Task: estimate the HSE06 hybrid DFT result for the (100) surface of Pb4CdTe5 (C2/m) (15.4 Å film).
Answer: mean nearest-neighbor separation 3.010 Å, slab thickness between the outermost nuclei 14.86 Å and smallest interatomic separation 2.769 Å

Task: estimate the HSEsol result for a (001) film of DyTiGe (≈8 Å thick, Dy → Sc substitution at the outermost Dy sites).
Answer: average DOS within approximately ±0.2 eV of the Fermi level 0.264 states/eV per atom, near-E_F spin polarization 46.06 % and maximum spin magnetic moment on a single atom 0.766 μB

Q: What does r2SCAN meta-GGA give for a neutral As-site vacancy (V(As)) (site 2 of 8) in In3AlAs4 (Pm) (32-atom simulation cell, with respect to the elemental phases) (remark: doubtful: it includes the strain energy of another functional's geometry)?
A: The energy of formation is 2.36 eV.

Task: estimate the DFT (PBEsol) result for HfSnS3Se (Imm2).
Answer: volume 23.7 Å³ per atom

Q: What does r2SCAN meta-GGA give for Y2AgGe2 (P4/mbm)?
A: The average DOS within approximately ±0.4 eV of the Fermi level is 0.405 states/eV per atom.

Q: What does DFT (PBEsol) give for substitutional P on the S site (P(S)) (next to 3 Ba and 3 Ca) in Ba2CaS3 (P-3m1) (site fraction 1/12)?
A: The total spin magnetic moment of the cell is 1 μB and the maximum spin magnetic moment on a single atom is 0.484 μB.

Q: What does BEEF-vdW give for a (110) film of Ru4CuAl5 (approximately 9 Å thick, {310} in cubic notation, with platinum replacing the outermost ruthenium)?
A: The vacuum work function is 4.68 eV.

Q: What does r2SCAN meta-GGA give for the La3Ga3Ge(010) surface (Imm2) (film thickness 6.6 Å)?
A: The mean nearest-neighbor separation is 2.788 Å, the slab thickness between the outermost nuclei is 4.471 Å and the smallest interatomic separation is 2.478 Å.

Task: estimate the r2SCAN meta-GGA result for MoPt4 (I4/mmm).
Answer: cell parameter a 2.748 Å, c 20.17 Å, ρ 19.10 g cm⁻³, mean nearest-neighbor separation 2.744 Å and smallest interatomic separation 2.741 Å

Q: What does r2SCAN meta-GGA give for the (11-20) surface of Ti3Pt2NiGe3 (P3m1) (4.1 Å film)?
A: The valence band maximum below the vacuum level is 4.31 eV.

Task: estimate the r2SCAN meta-GGA result for a neutral Sc-site vacancy (V(Sc)) (16-fold site) in Sc3Cu2Al7 (C2/m) (36 atoms per supercell).
Answer: mean outward displacement of first-shell atoms from the defect site 0.008 Å and largest atomic shift in the host crystal 0.126 Å

Task: estimate the r2SCAN meta-GGA result for Sc4GeO8 (C2/m).
Answer: volume 11.9 Å³ per atom

Q: What does DFT (PBEsol) give for Sc4Hf4CoIr3Cu4 (P-43m)?
A: The volume is 16.3 Å³ per atom.

Q: What does r2SCAN meta-GGA give for the MgZnS2(110) surface (I-42d) (film thickness 9.8 Å)?
A: The theoretical bandgap is 3.47 eV.

Task: estimate the r2SCAN+D3(BJ)-ATM result for the BaCuGa3(100) surface (I4mm) (film thickness 8.8 Å) (remark: doubtful).
Answer: average DOS within approximately ±0.2 eV of the Fermi level 0.566 states/eV per atom

Q: What does r2SCAN meta-GGA give for a neutral Au-on-Se antisite defect (Au(Se)) in AuGaSe2 (P4_2/m) (32 atoms per supercell)?
A: The mean outward displacement of first-shell atoms from the defect site is -0.453 Å and the largest atomic shift in the host crystal is 0.908 Å.

Task: estimate the r2SCAN meta-GGA result for Hf2MnIn (P4/mmm).
Answer: ΔE_f -0.15 eV per atom

Q: What does DFT (PBEsol) give for a neutral native Ca interstitial (Ca(i)) in Ca2IrO4 (Cmmm) (28 atoms per supercell)?
A: The average DOS within approximately ±0.4 eV of the Fermi level is 0.372 states/eV per atom.

Q: What does DFT (PBEsol) give for Ba4SiGe3N8 (P-4)?
A: The volume is 15.2 Å³ per atom.

Q: What does DFT (PBEsol) give for Ca3ZnAl3Sn2 (P-62m)?
A: The volume is 22.6 Å³ per atom.

Q: What does PBEsol+DMFT give for substitutional Mg on the Co site (Mg(Co)) in L21 NbCo2Al (12.5% Mg doping)?
A: The max. long-lived d moment (PM state) is 0.839 μB and the largest instantaneous d-shell moment m_inst is 1.727 μB.

Q: What does r2SCAN meta-GGA give for a neutral B interstitial defect (B(i)) in Zr2TaNbN4 (P3m1) (32 atoms per supercell)?
A: The largest atomic shift in the host crystal is 1.504 Å.

Task: estimate the r2SCAN+rVV10 result for substitutional S on the O site (S(O)) (site 1 of 4) in Sc2PbZrO6 (Pmn2_1) (site fraction 1/24) (remark: doubtful: it includes the strain energy of another functional's geometry).
Answer: substitutional energy 3.66 eV

Q: What does r2SCAN meta-GGA give for substitutional Zn on the Mg site (Zn(Mg)) (4-fold site) in Mg2ScCu (P4mm) (5% Zn doping)?
A: The cell parameter a is 3.146 Å, the c is 7.808 Å, the ⟨d_NN⟩ (dopant site, 4-fold coordination) is 2.614 Å and the relative change in volume per atom is -1.209 %.